- clean (111) surface of nickel, Cl atom (in ClMoO2; bonded to Mo) of reacted MoO2Cl2 (split into ClMoO2 (on Ni) and Cl (on Ni)), adsorbed at an areal density of 1.20/nm²: r2SCAN ΔSCF on r2SCAN+rVV10 geometries (remark: not checked against measurements; other products may be lower) BE(Cl 2p3/2) + Φ(adsorbate-free surface) − BE(Cl 2p3/2, Cl bonded to Mo in MoO2Cl2 gas) -3.13 eV, Cl 2p3/2 BE shift, initial-state part (adsorbate-free surface WF added, reference: Cl bonded to Mo in gas-phase MoO2Cl2) -0.69 eV, Cl 2p3/2 BE shift due to final-state effects, referenced to Cl bound to Mo in MoO2Cl2 vapor (WF of the adsorbate-free surface added to the BE) -2.44 eV
- (101) face of alpha-cristobalite SiO2 with 2.4 O-bound trimethylsilyl groups and 2.4 OH groups per square nanometre, Cl atom (bonded to Ta; Cl-Ta 2.32 Å; one of 4 alike) of intact adsorbed TaCl5, adsorbed at an areal density of 0.61/nm²: r2SCAN ΔSCF on r2SCAN+rVV10 geometries (remark: not checked against measurements; one of several forms of this termination) Cl 2p3/2 BE shift from the 5-atom average of Cl bonded to Ta in gas-phase TaCl5 -2.03 eV, initial-state Cl 2p3/2 core-level shift vs. Cl bonded to Ta in gas-phase TaCl5, averaged over 5 such atoms -1.12 eV, final-state (screening) contribution to the Cl 2p3/2 binding-energy shift relative to Cl bonded to Ta in gaseous TaCl5, averaged over 5 such atoms -0.91 eV
- bare C54-TiSi2(001), Cl atom (bonded to Ti of the surface) of reacted TaCl5 (split into Cl4Ta (on Si and Ti) and Cl (on Ti)), coverage 0.64 per nm²: PBEsol ΔSCF on r2SCAN+rVV10 geometries (remark: not checked against measurements; the thin slab distorts; the surface is metastable, as it has a lower form; other products may be lower) ΔEB(Cl 2p3/2) + Φ(adsorbate-free surface), relative to the average over 5 Cl bonded to Ta in gaseous TaCl5 -3.99 eV
- clean (111) surface of platinum, Cl atom (in Cl3Ti; bonded to Ti) of the adsorbed product of the step TiCl4 → TiCl3* + Cl*, adsorbed at an areal density of 0.94/nm²: r2SCAN ΔSCF on r2SCAN+rVV10 geometries (remark: not checked against measurements; the program warned about the relaxation's electronic state; the product may have lower forms) BE(Cl 2p3/2) + Φ(adsorbate-free surface) − BE(Cl 2p3/2, Cl bonded to Ti in TiCl4 gas) -2.26 eV, Cl 2p3/2 BE shift, initial-state part (adsorbate-free surface WF added, reference: Cl bonded to Ti in gas-phase TiCl4) -0.17 eV, Cl 2p3/2 BE shift due to final-state effects, referenced to Cl bound to Ti in TiCl4 vapor (WF of the adsorbate-free surface added to the BE) -2.09 eV
- clean (100) facet of the cubic polymorph of TaN (distorted structure), Cl atom (bonded to Ta of the surface; one of 3 alike) of reacted SnCl4 (split into Cl2Sn (on Ta) and 2 × Cl (on Ta)), adsorbed at an areal density of 0.65/nm²: PBEsol ΔSCF on r2SCAN+rVV10 geometries (remark: not checked against measurements; the thin slab distorts; the surface is metastable, as it has a lower form; the slab is probably too thin, so it may be 0.4 eV off; other products may be lower) BE(Cl 2p3/2) + Φ(adsorbate-free surface) − BE(Cl 2p3/2, Cl bonded to Sn in SnCl4 gas) -4.22 eV
- zinc-blende ZnS(110), with one H2S for each top Zn, a third of them split into SH and H, Cl atom (in Cl4Hf; bonded to Hf; Cl-Hf 2.34 Å; one of 2 alike) of reacted HfCl4 (turned into Cl4H2HfS (with H2S from the slab, on S and Zn)), coverage 0.82 per nm²: HSE06 ΔSCF on r2SCAN+rVV10 geometries (remark: not checked against measurements; the surface is metastable, as it has a lower form; other products may be lower) EB(Cl 2p3/2) − EB(Cl 2p3/2, Cl bonded to Hf in HfCl4 gas) -2.54 eV
- clean (110) surface of tungsten, Cl atom (bonded to 3 W of the surface; one of 3 alike) of reacted NbCl5 (split into Cl2Nb (on W) and 3 × Cl (on W)), adsorbed at an areal density of 0.88/nm²: r2SCAN ΔSCF on r2SCAN+rVV10 geometries (remark: not checked against measurements; other products may be lower) ΔEB(Cl 2p3/2) + Φ(adsorbate-free surface), relative to the average over 5 Cl bonded to Nb in gaseous NbCl5 -1.46 eV, initial-state part of the Cl 2p3/2 shift (relative to Cl bonded to Nb in gaseous NbCl5, a mean over 5 such atoms, after adding the adsorbate-free surface's work function) 1.14 eV, final-state (screening) part of the Cl 2p3/2 shift (relative to Cl bonded to Nb in gaseous NbCl5, a mean over 5 such atoms, after adding the adsorbate-free surface's work function) -2.60 eV
- fluorinated wurtzite ZnO(10-10), with 11.9 F per nm², Cl atom (in Cl3Zr; bonded to Zr, and to Zn of the surface) of reacted ZrCl4 (split into Cl3F2Zr (with F2 from the slab, on O and Zn) and Cl (on Zn)), coverage 0.75 per nm²: HSE06 ΔSCF on r2SCAN+rVV10 geometries (remark: not checked against measurements; the surface is metastable, as it has a lower form; other products may be lower) EB(Cl 2p3/2) − EB(Cl 2p3/2, Cl bonded to Zr in ZrCl4 gas) 0.11 eV
- (2×2)-O_fcc/Ir(111) at θ_O = 0.25, Cl atom (in Cl4Nb; bonded to Nb) of reacted NbCl5 (split into Cl4Nb (on Ir and O) and Cl (on Ir)), adsorbed at an areal density of 0.98/nm²: RPBE ΔSCF on r2SCAN+rVV10 geometries (remark: not checked against measurements; other products may be lower) ΔEB(Cl 2p3/2) + Φ(adsorbate-free surface), relative to the average over 5 Cl bonded to Nb in gaseous NbCl5 -2.62 eV
- clean (111) surface of aluminum, Cl atom (in Cl4W; bonded to W; one of 2 alike) of the adsorbed product of the step WCl5 → WCl4* + Cl*, adsorbed at an areal density of 0.91/nm²: PBEsol ΔSCF on r2SCAN+rVV10 geometries (remark: not checked against measurements; the product may have lower forms) BE(Cl 2p3/2) + Φ(adsorbate-free surface) − BE(Cl 2p3/2, Cl bonded to H in HCl gas) -4.99 eV
- bare diamond(100), with symmetric dimers (2×1), Cl atom (in CH2AlCl; bonded to Al) of reacted AlMe2Cl (split into CH2AlCl (on C), CH3 (on C) and H (on C)), coverage 0.99 per nm²: PBEsol ΔSCF on r2SCAN+rVV10 geometries (remark: not checked against measurements; other products may be lower) Cl 2p3/2 CLS relative to Cl bonded to Al in gas-phase dimethylaluminium chloride -0.17 eV
- hydroxylated α-Al2O3(0001), with 15.3 bridging OH per nm², Cl atom (bonded to Nb; accepting an H bond from O; one of 5 alike) of intact adsorbed NbCl5, coverage 0.73 per nm²: PBEsol ΔSCF on r2SCAN+rVV10 geometries (remark: not checked against measurements; a bond of the surface opens) Cl 2p3/2 BE shift from the 5-atom average of Cl bonded to Nb in gas-phase NbCl5 -2.73 eV